With HSE06 ΔSCF on r2SCAN+rVV10 geometries, we obtain for a Hf atom (in Cl3Hf; bonded to 3 Cl, and to 2 N of the surface) of the adsorbed product of the step N-H* + HfCl4 → N-HfCl3* + HCl on β-Si3N4(10-10) termination carrying 4.5 NH2 + 4.5 NH per nm² (surface coverage 0.76 nm⁻²) (remark: not checked against measurements; the product may have lower forms; less sure, as electrons probably drifted into a level that the hole pulls down; less sure for a transition metal in a compound) a core-level Hf 4f7/2 binding-energy shift (relative to Hf bonded to 4 Cl in gaseous HfCl4) of -3.10 eV.

Calculations on the reaction O-H* + HfCl4 → O-HfCl3* + HCl (first ligand exchange) on hydroxylated rutile SnO2 (110) surface with terminal and bridging OH densities of 4.7 and 4.7 nm⁻² respectively (1.29 nm² simulation cell) with rev-vdW-DF2//r2SCAN+rVV10 (remark: r2SCAN+rVV10 missed its lab check on barriers; a higher saddle may lie on the way; sensitive to the slab's thickness) yield a transition-state energy (relative to the separated reactants) of -0.68 eV and a reverse barrier (from the adsorbed products) of 0.18 eV.

Calculations on tricarbonyl(trimethylenemethane)ruthenium adsorbed on a full inhibitor layer of 3-hexyne (bound by hexyne + H* → C6H11*; 2.8 per nm²) on Cu2O(100) with 5.6×10¹⁴ cm⁻² bridging OH (copper native oxide model) (1.43 nm² periodic slab model) with transition-state theory on optB88-vdW//r2SCAN+rVV10 (remark: not checked against measurements; with estimated vibrations) yield a log10 of the rate constant of molecular desorption in s⁻¹ (150 °C) of 11.0, a log10 of the rate constant of molecular desorption in s⁻¹ (250 °C) of 12.3 and a log10 of the rate constant of molecular desorption in s⁻¹ (350 °C) of 13.1.

With r2SCAN-D4//ωB97X-D3(BJ), we obtain for gaseous ZnEt(SiMe3) (name: ethyl(trimethylsilyl)zinc) (remark: not checked against measurements; the ion is at best metastable) an adiabatic electron affinity of -0.11 eV and an anion vertical detachment energy of 0.47 eV.